FeSeS in P2_1/c, No. 14, neutral Se on the S site, 24-atom cell, μ_i = μ_i(pure element) | HSE06 | formation energy: 0.39 eV